Calculated properties

Within MS2, Al4ZnAs4Te (R3m) is found to have a harmonic mean of the directional hole effective masses of 0.343 mₑ.

K6O2ClBr (Cmmm) was studied in DFT (PBEsol), where its harmonic mean of the directional hole effective masses equals 1.312 mₑ.

C2H12B2N2 (P21/c) was studied in TASK, where its harmonic mean of the directional hole effective masses equals 2.020 mₑ.

the magnesium lead chloride Mg2PbCl6 (P-31m) ((0001)-plane biaxial strain: +3%, cell clamped out of plane) was studied in DFT (PBEsol) (remark: doubtful), where its harmonic mean of the directional hole effective masses equals 1.079 mₑ.

the yttrium tantalum oxide Y3TaO7 (Cmcm) (sheared by +4.5% between the [001] and [100] axes) was studied in DFT (PBEsol), where its harmonic mean of the directional hole effective masses equals 1.793 mₑ, its total energy per atom referenced to zero strain equals 8.156 meV atom⁻¹ and its shear stress component equals 4.469 GPa.

Within GLLB-SC, ZnAlInS2Te2 (C2) (remark: doubtful) is found to have a harmonic mean of the directional hole effective masses of 0.398 mₑ.

Within r2SCAN meta-GGA, the barium strontium bromide Ba2SrBr6 (P-62m) is found to have a harmonic mean of the directional hole effective masses of 1.080 mₑ, a shear modulus (VRH average) of 14.57 GPa, a Young's modulus (Voigt–Reuss–Hill average) of 38.04 GPa, a stiffness matrix element C11 of 52.46 GPa and a stiffness matrix element C12 of 27.28 GPa.

C3H5N9 (P-1) (+2% biaxial strain in the (001) plane) was studied in rVV10 (remark: doubtful), where its harmonic mean of the directional hole effective masses equals 5.478 mₑ.

MgPb3Se2Te2 (Cmm2) was studied in DFT-LDA (remark: doubtful), where its harmonic mean of the directional hole effective masses equals 0.138 mₑ.

Within DFT-LDA, ordered Al0.5Ga0.5Te (Cm) is found to have a harmonic mean of the directional hole effective masses of 0.268 mₑ.

Within DFT (PBEsol), BeCd2SeTe2 (Imm2) (remark: doubtful) is found to have a harmonic mean of the directional hole effective masses of 0.216 mₑ.

SO2 (Aea2) (pressurized to 2 GPa) was studied in rev-vdW-DF2, where its harmonic mean of the directional hole effective masses equals 1.654 mₑ.